formula, symmetry, system, method, remark, result
Au2BaSiSe4, I222, (010)-oriented surface, r2SCAN+rVV10, -, IP 5.6 eV
Ti5ZnN6, C2/m, -, DFT-PBEsol, -, magnetic moment per atom 0.0 Bohr magnetons per atom
AlFeLa2O6, R-3, -, "Meep, on r2SCAN with the gap of HSE06", -, wire grid polarizer contrast ratio at 193 nm 10.6 dB; transmission of the wire grid at 193 nm 52 %
ordered CuIn0.5Al0.5Te2, I-4, -, DFT (r2SCAN), -, largest principal value of the r2SCAN BTE lattice thermal conductivity tensor at 300 K 7.63 W m-1 K-1
Nb4CaO10, P1, -, DFT (r2SCAN), -, magnetic moment per atom 0.0 Bohr magnetons per atom
Ru3Mo, P6_3/mmc, -, DFT (r2SCAN), -, v_F (rms) 4.14 10⁵ m/s; plasma frequency along the a axis 4.99 eV; b-axis plasma energy ħω_p 4.99 eV; c-axis plasma frequency 6.80 eV
Bi2O6S, C2/c, -, hybrid DFT (HSE06), -, V/N 13 A^3/atom
Tb2O2Se, P-3m1, -, DFT (r2SCAN), -, "r2SCAN phonon thermal conductivity in the a direction at 300 K from Boltzmann transport theory 17.46 W m-1 K-1; lattice thermal conductivity along the b axis at 300 K (BTE, r2SCAN) 17.46 W m-1 K-1; r2SCAN BTE lattice thermal conductivity along c at 300 K 10.62 W m-1 K-1; Λ_50 at 300 K (phonon BTE, r2SCAN) 45.9 nm; lattice contribution to the thermal conductivity at 300 K (directional average, single isotope per element, r2SCAN + BTE) 15.55 W m-1 K-1; Γ_4ph/Γ_total of heat-carrying phonons at 300 K (r2SCAN, BTE) 6.0 %"
double perovskite WZnBa2O6, -, "temperature: 300, mass of: Zn, mass: 24.3", "Boltzmann equation in r2SCAN, with Zn's mass set to 24.3", -, "relative coherence contribution to the lattice thermal conductivity at 300 K (BTE, r2SCAN, one element's mass changed) 8.34 %; Γ_4ph/Γ_total of heat-carrying phonons at 300 K (r2SCAN, BTE, mass of one element changed) 9.2 %; mean free path above which phonons carry half of the heat at 300 K (Boltzmann transport equation, r²SCAN, altered mass for one element) 20.7 nm; r2SCAN phonon thermal conductivity in the a direction at 300 K from Boltzmann transport theory with one element's mass artificially altered 5.04 W m-1 K-1; b-direction κ_ph at 300 K from the Peierls–Boltzmann equation at the r²SCAN level, with one element assigned a different atomic mass 5.04 W m-1 K-1; c-axis lattice thermal conductivity at 300 K from the Boltzmann transport equation in r2SCAN with the atomic mass of one element altered 5.04 W m-1 K-1"
Ti5O2, C2/m, spin-orbit: if heavy, DFT (r2SCAN), -, "r2SCAN resistivity of a square wire of width 8 nm at 300 K, including any spin-orbit correction 42.4 μΩ-cm"
BeZn3Te4, P-43m, -, Boltzmann equation in r2SCAN, -, "coherence fraction κ_C/(κ_P + κ_C) at 300 K from r2SCAN BTE calculations 0.87 %; max/min LTC anisotropy at 300 K (DFT-r2SCAN + BTE) 1.00; minimum principal component of κ_ph(300 K) from the BTE at the r²SCAN level 15.30 W m-1 K-1; mean relative phonon linewidth at 300 K (BTE, r2SCAN) 0.66 %; avg. lattice thermal conductivity (LTC) at 300 K with the r2SCAN meta-GGA 15.3 W m-1 K-1"
Ti2GdNaO6, Pmn2_1, -, Boltzmann equation in r2SCAN, without scattering by spins, max/min LTC anisotropy at 300 K (DFT-r2SCAN + BTE) 1.34; minimum over directions of the r2SCAN lattice thermal conductivity (LTC) at 300 K 2.99 W m-1 K-1; orientation-averaged phonon thermal conductivity at 300 K from r²SCAN Boltzmann transport calculations 3.41 W m-1 K-1
SnZr6Mg, P-6m2, -, DFT (r2SCAN), -, magnetic moment per atom 0.0 Bohr magnetons per atom
TiSc2O5, Cmcm, -, DFT (r2SCAN), -, magnetic moment per atom 0.0 Bohr magnetons per atom
hafnon (HfSiO4), -, -, G0W0@r2SCAN (with r2SCAN's spin-orbit coupling added), -, lowest direct bandgap relative to the fundamental bandgap (one-shot GW with spin-orbit interaction) 0.38 eV
La6UO12, R-3, (21-31) surface, DFT (r2SCAN), -, surface energy per unit area 0.9 J/m2
In4HgTe3, P2/c, (121)-oriented surface, r2SCAN+rVV10, -, surface energy per unit area 0.3 J/m2
Mg2GeSiN4, Pc, (032) surface, DFT (r2SCAN), may be polar, surface energy per unit area 2.2 J/m2
BiVO4, Pbcn, (001) surface, r2SCAN+rVV10, -, surface energy per unit area 0.7 J/m2
GaScO3, C2/m, -, PBE0, -, computed direct band gap 6.06 eV; density 4.59 g/cm3; ΔE vs. competing phases -10 meV atom⁻¹
Ni2SmGe2, I4/mmm, "(001)-oriented surface, non-spin-polarized", DFT (r2SCAN), -, surface energy per unit area 1.5 J/m2
TlNdTe4, P4/nbm, -, r2SCAN+rVV10, 4f moments left out, magnetic moment per atom 0.0 Bohr magnetons per atom
Zn2GeS4, I-42m, -, hybrid DFT (HSE06), -, phonon thermal conductivity in the direction of highest conductivity at 300 K from HSE06 Boltzmann transport calculations 17.04 W m-1 K-1
CuSc3, Pnma, (011)-oriented surface, DFT (r2SCAN), -, WF 3.4 eV